Simulation summary

formula, symmetry, system, method, remark, result
LaMg4Ge3, P4/mmm, -, DFT (LDA), -, "near-Fermi-level density of states (DOS, window half-width ≈ 0.2 eV) 0.332 states/eV per atom"
LuScSi₂O₇, "C2, #5", -, sX-LDA, -, calculated electronic band gap 6.47 eV
HfV₃Pt₄, "I4mm, #107", -, DFT-r2SCAN, doubtful: the cell and its end members may not have kept one structure, excess enthalpy over a mechanical mixture of P4/nmm HfPt and P4/nmm VPt 42.38 meV atom⁻¹
In₂Al₂P₃Sb, "R3m, #160", on the lattice of Ga2Al2P3Sb, DFT-r2SCAN, without LO-TO splitting, maximum zone-center phonon frequency (no LO-TO splitting) 490 cm-1
HfSSe, "P3m1, #156", -, WC, -, calculated electronic band gap 0.27 eV
TiRuIr₆, "P4/mmm, #123", -, DFT-PBEsol, -, ρ(300 K) 14.9 micro-ohm cm
PdNi2AgSn2, Cmmm, -, r2SCAN+SOC, -, "near-Fermi-level density of states (DOS, window half-width ≈ 0.2 eV) 0.490 states/eV per atom"
ZrTiTe4Br4, C2, -, r2SCAN+D3(BJ), doubtful, reciprocal of the direction-averaged inverse hole effective mass 0.991 m_e
Cd₄ZnSeTe₄, "I4̄m2, #119", -, vdW-DF, -, lowest zone-center optical phonon frequency (negative if imaginary) 22.18 cm-1
Ti6PtAl, Pm-3, -, DFT-HSE06, -, lowest zone-center optical phonon frequency (negative if imaginary) 124.6 cm-1
Na2LiMoF6, Fm-3m, -, DFT-HSE06, -, magnetization M 0.30 μB per atom
Al₄N₃Sb, "Cm, #8", -, DFT (LDA), -, volume 14.3 Å³ per atom